{"compound": "ordered Mg0.125Zn0.875", "space_group": "Fm-3m", "method": "r2SCAN", "reflectance trough wavelength [nm]": 460, "reflectivity at the dip [%]": 81}
{"compound": "K2NaLuF6", "space_group": "Fm-3m", "method": "r2SCAN shifted to the HSE06 gap", "RI (long-wavelength limit)": 1.40, "high-frequency relative permittivity": 1.96, "589 nm refractive index": 1.41, "Abbe number": 110, "photon energy at which the direct absorption coefficient reaches 1 μm⁻¹ [eV]": 8.53, "theoretical E_onset − Eg [eV]": 0.13}
{"compound": "Cs2NaAsBr6", "space_group": "Fm-3m", "method": "r2SCAN+rVV10", "n(Cs 5p) per atom summed over filled states": 6.0, "mean energy of the filled cesium 5p states measured from the valence band edge [eV]": -6.77, "n(As 4s) per atom summed over filled states": 2.0, "mean energy of the filled arsenic 4s states measured from the valence band edge [eV]": -9.29, "n(As 4p) per atom summed over filled states": 2.3, "n(Br 4p) per atom summed over filled states": 5.5}
{"compound": "Mg2InVO6 (magnesium indium vanadium oxide)", "space_group": "R3", "method": "r2SCAN", "n(In 5s) per atom summed over filled states": 0.5, "mean energy of the filled indium 5s states measured from the valence band edge [eV]": -4.96, "n(In 5p) per atom summed over filled states": 0.7, "mean energy of the filled indium 5p states measured from the valence band edge [eV]": -3.41, "n(V 3d) per atom summed over filled states": 2.8, "mean energy of the filled vanadium 3d states measured from the valence band edge [eV]": -3.63}
{"compound": "Ta2Ir2In", "space_group": "P4/mbm", "method": "r2SCAN", "N(EF) with SOC [per eV per atom]": 0.51}
{"compound": "Ba2P3 (barium phosphide)", "space_group": "P21/c", "method": "HSE06", "theoretical min. direct gap [eV]": 1.56, "theoretical band gap with SOC [eV]": 1.52}
{"compound": "V6PtAs (vanadium platinum arsenide)", "space_group": "Pm-3", "method": "r2SCAN", "θCW [K]": 31}
{"compound": "HfIrPt2 intermetallic", "space_group": "P4/mmm", "method": "r2SCAN", "N(EF) with SOC [per eV per atom]": 0.65, "cohesion energy calculated with SO coupling [eV per atom]": 6.68}
{"compound": "FePd9Ag2", "space_group": "P4/mmm", "method": "r2SCAN", "Fe 3d partial density of states at the Fermi level per eV per Fe atom": 0.61, "Pd 4d partial density of states at the Fermi level per eV per Pd atom": 0.88, "Ag 4d partial density of states at the Fermi level per eV per Ag atom": 0.089}
{"compound": "K2PtCl6-type rubidium hexachlorotellurate(IV)", "method": "r2SCAN+rVV10", "mean Bader charge on rubidium atoms [e]": 0.89, "mean Bader charge on tellurium atoms [e]": 1.82, "mean Bader charge on chlorine atoms [e]": -0.60}
{"compound": "Mn6Co5Rh", "space_group": "Immm", "method": "r2SCAN", "total magnetic moment per atom [μB/atom]": 2.0}
{"compound": "CaAlGe2", "space_group": "P-3m1", "method": "r2SCAN", "incompressibility [GPa]": 60}
{"compound": "PdVSe4 (palladium vanadium selenide)", "space_group": "Cm", "method": "r2SCAN+rVV10", "C46 [GPa]": -5.8}
{"compound": "Mg5Ir6Sn intermetallic", "space_group": "Cmmm", "method": "HSE06", "theoretical band gap [eV]": 0.0}
{"compound": "Ba2Ca3Pt2", "space_group": "C2/m", "method": "r2SCAN", "E_form [eV per atom]": -0.6}
{"compound": "AlPuF6", "space_group": "Fm-3m", "method": "HSE06", "theoretical band gap [eV]": 4.0}
{"compound": "Ce2GeAt2", "space_group": "P-3m1", "method": "r2SCAN+rVV10", "effective mass of electrons [mₑ]": 0.48}
{"compound": "ordered LaPd2In0.5Al1.5", "space_group": "P-4m2", "method": "r2SCAN", "ρλ along the worst axis [×10⁻¹⁶ Ω m²]": 34.7}
{"compound": "Ca3Au2Al9", "space_group": "Immm", "method": "r2SCAN", "reflectance at 450 nm [%]": 61, "reflectance at 550 nm [%]": 61, "reflectance at 633 nm [%]": 60, "reflectance at 650 nm [%]": 60}
{"compound": "Fe2C2N3H3F5", "space_group": "C2/c", "method": "r2SCAN", "incompressibility [GPa]": 60}
{"compound": "Y4Mg3Ni intermetallic", "space_group": "P4/mmm", "method": "r2SCAN", "ρλ along the worst axis [×10⁻¹⁶ Ω m²]": 17.6, "transport spin polarization [%]": -5}
{"compound": "PbGa2S4 (lead gallium sulfide)", "space_group": "Fddd", "method": "r2SCAN shifted to the HSE06 gap+SOC", "photon energy at which the direct absorption coefficient reaches 1 μm⁻¹ [eV]": 2.99, "theoretical E_onset − Eg [eV]": 0.19, "photon energy at which the direct absorption coefficient reaches 10 μm⁻¹ [eV]": 3.20, "α at 589 nm (direct transitions only) [per μm]": 0.00, "ideal solar cell efficiency for a 0.5 μm thick absorber with direct absorption only [%]": 4.8}
{"compound": "Cu2ZnB2O6", "space_group": "P21/c", "method": "r2SCAN+U", "minimum B–O interatomic distance [angstrom]": 1.33, "minimum Cu–O interatomic distance [angstrom]": 1.87, "minimum Zn–O interatomic distance [angstrom]": 2.02}
{"compound": "MnPa2SeS4", "space_group": "C2/m", "method": "r2SCAN", "minimum Mn–S interatomic distance [angstrom]": 2.55, "minimum Pa–S interatomic distance [angstrom]": 2.73, "minimum Pa–Se interatomic distance [angstrom]": 2.89}
{"compound": "BaAl2GeO6", "space_group": "C2/c", "method": "r2SCAN shifted to the HSE06 gap", "RI (long-wavelength limit)": 1.68, "high-frequency relative permittivity": 2.82, "589 nm refractive index": 1.70, "zero-frequency electronic birefringence Δn(0)": 0.042, "Δn(589 nm)": 0.043, "Abbe number": 58}
{"compound": "Ti5Co2 intermetallic", "space_group": "C2/c", "method": "r2SCAN", "reflectance at 450 nm [%]": 56, "reflectance at 550 nm [%]": 53, "reflectance at 633 nm [%]": 55, "reflectance at 650 nm [%]": 55}
{"compound": "ordered YNi2Ge0.5Si1.5", "space_group": "P-4m2", "method": "r2SCAN", "remark": "metallic, and in good metals electrons carry most of the heat", "Pugh's ductility index (B/G)": 2.06, "longitudinal wave speed cL [km s⁻¹]": 6.16, "transverse wave speed cT [km s⁻¹]": 3.35, "average speed of sound [km s⁻¹]": 3.73, "ΘD [K]": 451, "κph,min [W/(m·K)]": 1.2}
{"compound": "CaRh5As2 (calcium rhodium arsenide)", "space_group": "Immm", "method": "r2SCAN", "unscreened Drude ħω_p [eV]": 3.67, "lowest principal unscreened plasma frequency [eV]": 3.15, "lowest-energy plasmon [eV]": 15.19, "plasmonic FOM (−Re ε/Im ε) at 633 nm": 0.22, "solar absorptivity of the opaque material [%]": 39, "luminous transmittance of a 10 nm thick film [%]": 22}
{"compound": "BaPd2Ge3 (barium palladium germanide)", "space_group": "Cmcm", "method": "r2SCAN", "electric field gradient Vzz at Ba [×10²¹ V/m²]": 2.74, "η of the EFG at Ba": 0.25, "Ba quadrupolar coupling magnitude [MHz]": 15.6, "Ba NQR frequency ν_NQR (highest line) [MHz]": 7.90, "electric field gradient Vzz at Pd [×10²¹ V/m²]": -4.84, "η of the EFG at Pd": 0.69}
{"compound": "BaCu2Sn intermetallic", "space_group": "R-3m", "method": "r2SCAN", "CIELAB lightness": 74, "CIELAB a*": 4, "CIE b*": 7, "C* (CIELAB color)": 9}
{"compound": "CaLa8Ir4 intermetallic", "space_group": "C2/m", "method": "r2SCAN", "DOS(EF) [per eV per atom]": 0.78}
{"compound": "CaNiCuSi (calcium nickel copper silicide)", "space_group": "R3m", "method": "r2SCAN", "Ca 3d partial density of states at the Fermi level per eV per Ca atom": 0.22, "Ni 3d partial density of states at the Fermi level per eV per Ni atom": 0.45, "Cu 3d partial density of states at the Fermi level per eV per Cu atom": 0.11, "Si 3p partial density of states at the Fermi level per eV per Si atom": 0.45}